HSE06 on r²SCAN geometries run on amorphous InGaZnO4, Zn atom (bonded to 4 O; 3.07 Å from the defect) at interstitial H (charge -1; as a hydroxyl; nearest metals Ga at 2.4 Å, Ga at 2.4 Å, Zn at 2.6 Å, Zn at 3.1 Å and Zn at 3.1 Å) (remark: such values missed their lab check; a learned potential made the glass; metals trap two of the electrons, and in HSE06 such forms are almost never as stable as charge +1; includes a lasting rearrangement of the glass) finished: C_Q(⁶⁷Zn) = 33.6 MHz